| formula | space group | theory | result |
|---|---|---|---|
| cubic Fe$_3$As | Pm-3m | MACE-MPA-0 (machine-learned potential) | G$_{Hill}$ 37.32 GPa; E$_{VRH}$ 101.8 GPa; C$_{11}$ 141.1 GPa; C$_{12}$ 117.4 GPa; C$_{44}$ 76.47 GPa; ν$_H$ 0.364 |
| orthorhombic ZrIr$_6$Al$_5$ | Cmmm | MACE-MPA-0 (machine-learned potential) | G$_{Hill}$ 75.03 GPa; E$_{VRH}$ 204.6 GPa; ν$_H$ 0.363; polycrystalline longitudinal sound velocity 5.145 km/s; S-wave velocity of the polycrystalline material 2.385 km/s; θ$_D$ from the mean sound velocity 328.2 K |